clean GaAs(110) slab, surface Ga atom (bonded to 3 As, and to N of the adsorbate; 0.2 Å below the adsorbate-free surface's top heavy atom) beside intact adsorbed SiH(NMe2)3, coverage 0.74 per nm² by PBEsol ΔSCF on r²SCAN+rVV10 geometries (remark: its lab check passed, but had no case like this; its calibration, in a metal, may not carry over) => binding energy Eb of the gallium 2p3/2 level with respect to the vacuum level of the surface without adsorbates (calibrated to one measured line) 1121.72 eV
clean GaN(10-10) slab, surface Ga atom (bonded to 4 N, and to Al of the adsorbate; 1.1 Å below the adsorbate-free surface's top heavy atom) beside reacted AlMe3 (split into CH3Al (on Ga and N) and 2 × CH3 (on Ga)), coverage 1.01 per nm² by HSE06 ΔSCF on r²SCAN+rVV10 geometries (remark: its lab check passed, but had no case like this; its calibration, in a metal, may not carry over; other products may be lower) => binding energy Eb of the gallium 2p3/2 level with respect to the vacuum level of the surface without adsorbates (calibrated to one measured line) 1121.74 eV
(0001) face of beta-Si3N4 bearing 6.0 OH and 6.0 NH species per square nanometre, Ga atom (bonded to 3 C, and to O of the surface) of intact adsorbed GaMe3, coverage 0.67 per nm² by PBEsol ΔSCF on r²SCAN+rVV10 geometries (remark: its lab check passed, but had no case like this; the surface is metastable, as it has a lower form; its calibration, in a metal, may not carry over) => binding energy Eb of the gallium 2p3/2 level with respect to the vacuum level of the surface without adsorbates (calibrated to one measured line) 1121.86 eV
hydroxylated β-Ga2O3(010) surface with 5.8 terminal and 5.8 bridging OH groups per nm², surface Ga atom (bonded to 4 O, and to O of the adsorbate; 1.9 Å below the adsorbate-free surface's top heavy atom) beside the adsorbed product of the step OH* + H2O2 → OOH* + H2O, coverage 0.73 per nm² by PBEsol ΔSCF on r²SCAN+rVV10 geometries (remark: its lab check passed, but had no case like this; its calibration, in a metal, may not carry over; the product may have lower forms) => binding energy Eb of the gallium 2p3/2 level with respect to the vacuum level of the surface without adsorbates (calibrated to one measured line) 1122.27 eV
hydroxylated monoclinic ZrO2(-111), with 4.5 bridging OH per nm², Ga atom (bonded to 3 C, and to O of the surface) of intact adsorbed GaMe3, coverage 0.75 per nm² by HSE06 ΔSCF on r²SCAN+rVV10 geometries (remark: its lab check passed, but had no case like this; its calibration, in a metal, may not carry over; a bond of the surface opens) => binding energy Eb of the gallium 2p3/2 level with respect to the vacuum level of the surface without adsorbates (calibrated to one measured line) 1120.69 eV